Computed values

## Cu2Pt3 (P-3m1), substitutional zinc on the copper site (Zn(Cu)), 1 in 14
rMS-RPBEl results
remark: doubtful: it includes the strain energy of another functional's geometry
ΔE_sub: -0.83 eV

## Al6Ge5 (R-3c), substitutional arsenic on the germanium site (As(Ge)) (6-fold site), 1 in 30
r2SCAN+SOC results
remark: doubtful: it includes the strain energy of another functional's geometry
ΔE_sub: 0.11 eV